DFT results

[RPBE on r2SCAN geometries] amorphous WSi2 with one added Ag atom, relaxed from the largest voids, mean over sites (remark: the same calculation in r2SCAN missed its lab check; a learned potential made the glass; other atoms move most in some hops; single hops understate the barrier to diffusion): lowest single-hop migration barrier = 1.38 eV, transition-state solution energy for the easiest hop, relative to bulk silver = 2.11 eV
[PBEsol on r2SCAN geometries] amorphous Zr61Ni39 with one added Au atom, relaxed from the largest voids, mean over sites (remark: the same calculation in r2SCAN missed its lab check; a learned potential made the glass; single hops understate the barrier to diffusion): lowest single-hop migration barrier = 0.91 eV
[PBEsol on r2SCAN geometries] amorphous W2N with one added In atom, relaxed from the largest voids, mean over sites (remark: the same calculation in r2SCAN missed its lab check; a learned potential made the glass; other atoms move most in some hops; the glass settled further at some sites; single hops understate the barrier to diffusion): lowest single-hop migration barrier = 2.72 eV, transition-state solution energy for the easiest hop, relative to bulk indium = 3.62 eV
[PBEsol on r2SCAN geometries] an extra In atom in amorphous TiN, relaxed from the largest voids, mean over sites (remark: the same calculation in r2SCAN missed its lab check; a learned potential made the glass; other atoms move most in some hops; the glass settled further at some sites; single hops understate the barrier to diffusion): lowest single-hop migration barrier = 2.85 eV, transition-state solution energy for the easiest hop, relative to bulk indium = 3.89 eV
[RPBE on r2SCAN geometries] an extra Sb atom in amorphous Zr61Ni39, relaxed from the largest voids, mean over sites (remark: the same calculation in r2SCAN missed its lab check; a learned potential made the glass; single hops understate the barrier to diffusion): lowest single-hop migration barrier = 1.15 eV
[RPBE on r2SCAN geometries] an extra Ag atom in amorphous Ta40W35Si25, relaxed from the largest voids, mean over sites (remark: the same calculation in r2SCAN missed its lab check; a learned potential made the glass; other atoms move most in some hops; the glass settled further at some sites; single hops understate the barrier to diffusion): lowest single-hop migration barrier = 1.28 eV, transition-state solution energy for the easiest hop, relative to bulk silver = 3.20 eV
[PBEsol on r2SCAN geometries] amorphous Ti42C17N41 with one added Mg atom, relaxed from the largest voids, mean over sites (remark: the same calculation in r2SCAN missed its lab check; a learned potential made the glass; single hops understate the barrier to diffusion): lowest single-hop migration barrier = 0.84 eV, transition-state solution energy for the easiest hop, relative to bulk magnesium = -0.18 eV
[DFT-r2SCAN] amorphous Cu50Ta50 with one added Ru atom, relaxed from the largest voids, mean over sites (remark: this method missed its lab check; a learned potential made the glass; other atoms move most in some hops; single hops understate the barrier to diffusion): lowest single-hop migration barrier = 1.07 eV
[DFT-r2SCAN] amorphous Ti42C17N41 with one added Zn atom, relaxed from the largest voids, mean over sites (remark: this method missed its lab check; a learned potential made the glass; single hops understate the barrier to diffusion): lowest single-hop migration barrier = 0.84 eV, transition-state solution energy for the easiest hop, relative to bulk zinc = 1.39 eV
[PBEsol on r2SCAN geometries] amorphous WN with one added In atom, relaxed from the largest voids, mean over sites (remark: the same calculation in r2SCAN missed its lab check; a learned potential made the glass; the glass settled further at some sites; other atoms move most in some hops; single hops understate the barrier to diffusion): lowest single-hop migration barrier = 2.14 eV, transition-state solution energy for the easiest hop, relative to bulk indium = 3.72 eV
[PBEsol on r2SCAN geometries] amorphous TaN with one added Mg atom, relaxed from the largest voids, mean over sites (remark: the same calculation in r2SCAN missed its lab check; a learned potential made the glass; the glass settled further at some sites; some hops end in hardly any well; single hops understate the barrier to diffusion): lowest single-hop migration barrier = 1.84 eV, transition-state solution energy for the easiest hop, relative to bulk magnesium = 1.90 eV
[PBEsol on r2SCAN geometries] amorphous Ti38B25N37 with one added Si atom, relaxed from the largest voids, mean over sites (remark: the same calculation in r2SCAN missed its lab check; a learned potential made the glass; some hops don't start from their lowest state; single hops understate the barrier to diffusion): lowest single-hop migration barrier = 1.56 eV, transition-state solution energy for the easiest hop, relative to bulk silicon = 2.03 eV
[DFT-r2SCAN] amorphous Ta2N with one added Sn atom, relaxed from the largest voids, mean over sites (remark: this method missed its lab check; a learned potential made the glass; the glass settled further at some sites; single hops understate the barrier to diffusion): lowest single-hop migration barrier = 2.13 eV, transition-state solution energy for the easiest hop, relative to bulk tin = 3.24 eV
[DFT-r2SCAN] amorphous Ru50Ti50 with one added Ir atom, relaxed from the largest voids, mean over sites (remark: this method missed its lab check; a learned potential made the glass; single hops understate the barrier to diffusion): lowest single-hop migration barrier = 1.28 eV
[PBEsol on r2SCAN geometries] amorphous Pd80Si20 with one added Al atom, relaxed from the largest voids, mean over sites (remark: the same calculation in r2SCAN missed its lab check; a learned potential made the glass; other atoms move most in some hops; single hops understate the barrier to diffusion): lowest single-hop migration barrier = 0.64 eV
[DFT-r2SCAN] an extra Sn atom in amorphous Ti42Si8N50, relaxed from the largest voids, mean over sites (remark: this method missed its lab check; a learned potential made the glass; the glass settled further at some sites; single hops understate the barrier to diffusion): lowest single-hop migration barrier = 2.98 eV, transition-state solution energy for the easiest hop, relative to bulk tin = 3.80 eV